Simulation summary

We ran DFT-PBEsol on the band of the symmetric Hf-Cl stretch of Cl bonded to Hf (one mode per cell) at the reacting site after the step O-H* + HfCl4 → O-HfCl3* + HCl on α-quartz SiO2(0001) covered with geminal silanols at a density of 9.7 nm⁻² (1.4 nm² cell) (remark: not checked against measurements; the product may have lower forms; less sure, as it couples to atoms that were held) and found that its infrared intensity I_⊥ (per cell, field perpendicular to the surface plane) is 11 km/mol.